Computed values

At the r2SCAN+rVV10 level, Rb5Na2Er3(IO3)F15 (P3m1, no. 156) shows a mean atomic volume of 17.0 Å^3/atom.
At the r²SCAN level, Ti3AlO (Cmcm) shows a mean atomic volume of 13.7 Å^3/atom.
According to LDA, antiperovskite Ti3TlN has a mean atomic volume of 14.0 Å^3/atom.
According to r²SCAN, BaY4Si3O13 (P63, no. 173) has a mean atomic volume of 12.8 Å^3/atom.